Calculated properties

* am-HfO₂ with a surface F concentration of 6.7 at./nm², Si atom (bonded to 3 H and N; one of 3 alike) of intact adsorbed trisilylamine, θ = 0.84 nm⁻²: PBEsol ΔSCF on r2SCAN+rVV10 geometries (remark: not checked against measurements; one small patch, and a learned potential made the glass; the surface is metastable, as it has a lower form) Si 2p3/2 BE shift from the gas-phase SiH₃(NSi₂H₆) value for Si with bonds to 3 H and N 0.18 eV